## W4Ni3 [P6/mmm]
MACE-MPA-0 (machine-learned potential) results
stiffness matrix element C44: 80.45 GPa
VRH Poisson's ratio: 0.331

## B2 InLa
rVV10 results
stiffness matrix element C44: 37.02 GPa
VRH Poisson's ratio: 0.321
longitudinal sound velocity vl (polycrystalline): 3.403 km/s
S-wave velocity of the polycrystalline material: 1.746 km/s
Debye characteristic temperature from elastic data: 184.9 K

## Al1 Co4 Ir1 Ti2 [P4/mmm]
MACE-MPA-0 (machine-learned potential) results
stiffness matrix element C44: 127.2 GPa
VRH Poisson's ratio: 0.310
longitudinal sound velocity vl (polycrystalline): 6.042 km/s
S-wave velocity of the polycrystalline material: 3.171 km/s
Debye characteristic temperature from elastic data: 455.0 K

## ordered Fe2In0.5Ga0.5N [P-6m2]
MACE-MPA-0 (machine-learned potential) results
stiffness matrix element C44: 63.14 GPa
VRH Poisson's ratio: 0.270
longitudinal sound velocity vl (polycrystalline): 4.761 km/s
S-wave velocity of the polycrystalline material: 2.671 km/s
Debye characteristic temperature from elastic data: 393.8 K